Simulation summary

At the HSE06 on r2SCAN+rVV10 geometries level, polar orthorhombic HfO2 (space group Pca2_1) with 6.25% of the cations replaced by Gd and 6.25% by Ta (fully relaxed, single Hf28Gd2Ta2O64 SQS) (remark: not checked against measurements; 4f levels left out) shows a calculated bandgap energy (counting any defect levels) of 5.38 eV.
At the PBEsol level, Er-doped layered hexagonal GaN (41.7% of cation sites, layers held flat) (fully relaxed, single Ga28Er20N48 SQS) (remark: the same calculation in HSE06 missed its lab check; 4f levels left out) shows a calculated bandgap energy (counting any defect levels) of 1.15 eV.
According to HSE06 on r2SCAN+rVV10 geometries, polar Pca2₁ orthorhombic HfO2 ((111) film, +2% biaxial strain, lowest-barrier unconstrained switching path found, 32 f.u.) (remark: the saddle is unconfirmed) has a calculated bandgap energy (at the transition state) of 6.08 eV.
According to PBEsol, B-doped layered hexagonal Al0.75Sc0.25N (4.17% of cation sites, layers held flat) (fully relaxed, single Al34Sc12B2N48 SQS) (remark: the same calculation in HSE06 missed its lab check) has a calculated bandgap energy (counting any defect levels) of 1.58 eV.
According to HSE06 on r2SCAN+rVV10 geometries, tetragonal P42/nmc Hf0.5Zr0.5O2 with Ca substituting 3.12% of the cation sites and charge-compensating vacancies on 1.56% of the O sites (εxx = εyy = -1% referred to the polar phase's (111) plane, this phase's own lowest-energy orientation, one SQS realization, Zr16Hf15CaO63) (remark: not checked against measurements; the tetragonal cell is distorted, and is tetragonal only on average) has a calculated bandgap energy (counting any defect levels) of 5.60 eV.
According to PBEsol, La-doped monoclinic ZrO2 (P21/c) with La on 6.25% of cation sites and charge-compensating vacancies on 1.56% of O sites (εxx = εyy = +2% referred to the polar phase's (111) plane, this phase's own lowest-energy orientation, one SQS realization, Zr30La2O63) (remark: not checked against measurements) has a calculated bandgap energy (counting any defect levels) of 3.52 eV.
At the HSE06 level, Tm-doped monoclinic ZrO2 (P21/c) with Tm on 12.5% of cation sites and charge-compensating vacancies on 3.12% of O sites (fully relaxed, single Zr28Tm4O62 SQS) (remark: not checked against measurements; 4f levels left out) shows a calculated bandgap energy (counting any defect levels) of 5.32 eV.
According to HSE06 on r2SCAN+rVV10 geometries, wurtzite-structure GaN with 6.25% cation-site occupancy by hafnium and 2.08% charge-compensating metal-site vacancies (stress-free, single Ga44Hf3N48 special quasirandom structure, collective polarization reversal through the hexagonal-BN-like intermediate) has a calculated bandgap energy (at the transition state) of 2.62 eV.
According to LDA, t-phase Hf0.5Zr0.5O2 (space group P42/nmc) (fully relaxed, single Hf16Zr16O64 SQS) has a calculated bandgap energy of 4.15 eV.
According to HSE06 on r2SCAN+rVV10 geometries, tetragonal P42/nmc HfO2 with Y substituting 6.25% of the cation sites and charge-compensating vacancies on 1.56% of the O sites (εxx = εyy = +1% referred to the polar phase's (001) plane, this phase's own lowest-energy orientation, one SQS realization, Hf30Y2O63) (remark: not checked against measurements; the tetragonal cell is distorted, and is tetragonal only on average) has a calculated bandgap energy (counting any defect levels) of 5.92 eV.
At the HSE06 on r2SCAN+rVV10 geometries level, polar orthorhombic (Pca2_1) HfO2, Zr on 75% of cation sites, dopants filling adjacent cation planes in turn, planes normal to the polar phase's c axis (Pbcm-mediated uniform switching, O displaced through the metal planes, Zr24Hf8O64 supercell, no external stress) shows a calculated bandgap energy (at the transition state) of 5.60 eV.
At the HSE06 on r2SCAN+rVV10 geometries level, the α-PbO2 phase of TiO2 with 2 lanthanum in place of titanium and 1 oxygen vacancy per 16 formula units (most favorable arrangement found, P1 symmetry, no external stress) (remark: not checked against measurements; the α-PbO2-type cell is partly reconstructed; the α-PbO2-type cell's phonons weren't tested) shows a calculated bandgap energy of 4.17 eV.
According to HSE06 on r2SCAN+rVV10 geometries, α-PbO2-type TiO2 with 2 Al for Ti and 2 Cl for O in 8 formula units (lowest arrangement found, stress-free, space group P-1) (remark: not checked against measurements; the α-PbO2-type cell is partly reconstructed; the α-PbO2-type cell's phonons weren't tested) has a calculated bandgap energy of 4.07 eV.
According to HSE06, Be-doped monoclinic ZrO2 (P21/c) with Be on 9.38% of cation sites and charge-compensating vacancies on 4.69% of O sites (fully relaxed, single Zr29Be3O61 SQS) (remark: not checked against measurements) has a calculated bandgap energy (counting any defect levels) of 5.12 eV.
At the r2SCAN+rVV10 level, the 180° domain boundary on (11-20) in wurtzite CdSe (armchair IDB, -3% biaxial strain in the c-plane) (remark: not checked against measurements; small changes of the gap are unreliable) shows a calculated bandgap energy (of a single domain, on the supercell's k-mesh) of 0.99 eV, a calculated bandgap energy (with the walls, on the supercell's k-mesh) of 1.04 eV, a VBM shift relative to a single domain of 0.01 eV and a conduction band minimum relative to that of a single domain of 0.06 eV.
According to HSE06 on r2SCAN+rVV10 geometries, TiO2:Sc,P (α-PbO2 type, 1 Sc_Ti + 1 P_Ti per 8 f.u.) (most favorable arrangement found, P1 symmetry, no external stress) (remark: not checked against measurements; the α-PbO2-type cell is partly reconstructed; the α-PbO2-type cell's phonons weren't tested) has a calculated bandgap energy of 4.23 eV.
At the PBEsol level, (Zn, Ti)-codoped AlN in the rocksalt structure (25% and 25% of cation sites, respectively) (fully relaxed, single Al24Zn12Ti12N48 SQS) (remark: the same calculation in HSE06 missed its lab check) shows a calculated bandgap energy (counting any defect levels) of 0.85 eV.
According to HSE06 on r2SCAN+rVV10 geometries, antipolar Pbca-Hf0.5Zr0.5O2 with 6.25% of the host cations replaced by scandium and 1.56% of the oxygen sites left vacant to compensate (εxx = εyy = -1% referred to the polar phase's (001) plane, this phase's own lowest-energy orientation, one SQS realization, Hf15Zr15Sc2O63) (remark: not checked against measurements) has a calculated bandgap energy (counting any defect levels) of 5.12 eV.
According to r2SCAN+rVV10, SrZrO3 crystallized in a perovskite lattice (biaxially strained (111) film, ε = 0%, Pnma structure) (remark: not checked against measurements) has a calculated bandgap energy of 4.29 eV.
According to HSE06, wurtzite GaN with 2.08% Li and 4.17% Si on the cation sublattice (fully relaxed, single Ga45Si2LiN48 SQS) (remark: this method missed its lab check) has a calculated bandgap energy (counting any defect levels) of 2.84 eV.
At the HSE06 on r2SCAN+rVV10 geometries level, polar Pca2₁ orthorhombic Hf0.25Zr0.75O2 (σ = 0, Zr24Hf8O64 SQS (one configuration), lowest path found for P reversal of 32 f.u., no constraint on the path) shows a calculated bandgap energy (at the transition state) of 5.88 eV.
At the r²SCAN level, yttrium and niobium co-doped tetragonal-phase ZrO2 (P42/nmc), at 6.25% and 6.25% of cation sites, respectively (fully relaxed, single Zr28Y2Nb2O64 SQS) (remark: not checked against measurements) shows a calculated bandgap energy (counting any defect levels) of 3.77 eV.
According to r2SCAN+rVV10, t-phase ZrO2 (space group P42/nmc) (in-plane cell vectors of the polar phase's (101) plane scaled by +1% biaxial strain, own orientation of lowest energy) (remark: not checked against measurements) has a calculated bandgap energy of 4.56 eV.
At the r2SCAN+rVV10 level, t-phase ZrO2 (space group P42/nmc) with 9.38 cation% Ti (fully relaxed, single Zr29Ti3O64 SQS) (remark: not checked against measurements) shows a calculated bandgap energy (counting any defect levels) of 3.83 eV.